An iron-on-germanium substitution in Cu₂CdGeSe₂Te₂ (C2) (1-in-4 replacement) was studied in EV93, where its cell spin magnetic moment equals 3.995 μB and its maximum local spin moment equals 3.314 μB.
Within r2SCAN meta-GGA, P substituting for S in FrNa2AsS4 (I-42m) (1 in 16) is found to have a cell spin magnetic moment of 1 μB and a maximum local spin moment of 0.435 μB.